Calculated properties

Compound & Case & Theory & Remark & In 3d5/2 binding energy shift relative to the substrate peak [eV] \\
\hline
InGaZnO$_{4}$ (amorphous, bare surface) & surface In atom (bonded to 4 O, and to Cl of the adsorbate; 1.2 Å below the adsorbate-free surface's top heavy atom) beside intact adsorbed HfCl4, θ = 0.86 nm⁻² & PBEsol ΔSCF on r2SCAN+rVV10 geometries & its lab check passed, but had no case like this; one small patch, and a learned potential made the glass & 0.30 \\